First-principles data

TASK predicts that Hf on In's site near the interface of amorphous HfO2 on amorphous In3GaZn2O8 (6.6 Å into the amorphous In3GaZn2O8 from interface 1, at a site bonded to 6 O) (remark: one site in one model; shallow levels aren't counted) has a stable charge state q for any EF in the a-In₃GaZn₂O₈ gap of 1 e.

DFT-HSE06 gives C_O-H complex near the a-Al₂O₃/a-In₃GaZn₂O₈ interface (d_int = 5.3 Å (in a-In₃GaZn₂O₈, from interface #1)) (remark: one site in one model; shallow levels aren't counted; the passivant doesn't stay bonded at the defect; includes a wider rearrangement of the stack; its depth differs with its charge) a stable charge state q for any EF in the a-In₃GaZn₂O₈ gap of 7 e.